Task: estimate the CCSD(T)//ωB97X-D3(BJ) result for the gas-phase dissociative electron attachment e⁻ + GeHCl → GeCl + H⁻ (remark: not checked against measurements).
Answer: thermochemical threshold at 0 K 2.08 eV

Q: What does PBE0-D3(BJ)//ωB97X-D3(BJ) give for the gas-phase dissociative electron attachment e⁻ + SnF4(NHMe2) → SnF4⁻ + HNMe2 (remark: not checked against measurements)?
A: The thermochemical threshold at 0 K is -1.08 eV.

Q: What does CCSD(T)//ωB97X-D3(BJ) give for the gas-phase DEA channel Cd(OH)2 + e⁻ → Cd(OH) + OH⁻ (remark: not checked against measurements)?
A: The thermochemical threshold at 0 K is 1.75 eV.

Q: What does B2GP-PLYP-D3(BJ)//ωB97X-D3(BJ) give for the gas-phase ion-pair formation e⁻ + ZnH(hmds) → Zn(hmds)⁺ + H⁻ + e⁻ (hmds: bis(trimethylsilyl)amido) (remark: not checked against measurements)?
A: The thermochemical threshold at 0 K is 10.23 eV.